Simulation summary

At the r2SCAN + transition-state theory level, O-site vacancy in a low-density amorphous InGaZnO4 model (5.53 g/cm³) (168-atom cell, configuration 1) (remark: a learned potential made the glass; not checked against measurements) shows a log₁₀(D / cm² s⁻¹) at 100 °C for E_F = E_CBM, including trapping at q = 0 of -20.4, a log₁₀(D / cm² s⁻¹) at 200 °C for E_F = E_CBM, including trapping at q = 0 of -16.5, a log₁₀(D / cm² s⁻¹) at 300 °C for E_F = E_CBM, including trapping at q = 0 of -14.0 and a log₁₀(D / cm² s⁻¹) at 400 °C for E_F = E_CBM, including trapping at q = 0 of -12.2.
According to r2SCAN+rVV10, the etch step (*O)2(*S)SiF + CH3F(g) → (*O)2SiF2 + *S(CH3) (CH3F breaking the Si-S back bond; S in place of one of the site's O neighbours) on α-cristobalite SiO2(101) with 4.9 single silanols per nm² (1.63 nm² cell) has a zero-point energy term ΔZPE in the reaction barrier from the adsorbed state of -0.02 eV, a ZPE correction to the transition-state energy relative to the separated reactants of 0.01 eV and a zero-point energy term in the adsorption energy of the pre-reaction complex of 0.03 eV.